{"formula": "amorphous HfO2 with an unpassivated surface", "case": "reaction Hf(Me2amd)* + H(Me2amd)(g) → Hf(Me2amd)2* + H* (on O) (Me2amd = N,N'-dimethylacetamidinate) at a top Hf atom (originally bonded to 5 O), 1.19 nm² cell", "xc": "r2SCAN+rVV10", "remark": "not checked against measurements; a state may be metastable; one patch of a glass that a learned potential made", "reaction energy of the ligand's uptake [eV]": -0.48}
{"formula": "β-ZrF4(100) with one added ZrF4 unit", "case": "reaction Zr(acac)* + F* + Hacac(g) → Zr(acac)2* + HF(g) at the added Zr atom (originally bonded to 6 F), 1.54 nm² cell", "xc": "rev-vdW-DF2//r2SCAN+rVV10", "remark": "not checked against measurements", "reaction energy of the ligand's uptake [eV]": -0.47}
{"formula": "pristine MgO(100) surface", "case": "reaction Mg* + CF3COOH(g) → Mg(CF3COO)* + H* (on O) at a top Mg atom (originally bonded to 5 O), 1.41 nm² cell", "xc": "ωB97M-V//r2SCAN+rVV10", "remark": "not checked against measurements", "reaction energy of the ligand's uptake [eV]": -2.00}
{"formula": "AlN(0001), with three F for every four top Al atoms", "case": "reaction AlCl2* + F* + HCl(g) → AlCl3* + HF(g) at a top Al atom (originally bonded to 3 N and 3 F), 1.33 nm² cell", "xc": "HSE06-D3(BJ)//r2SCAN+rVV10", "remark": "not checked against measurements; the polar slab has an unscreened field", "reaction energy of the ligand's uptake [eV]": -0.17}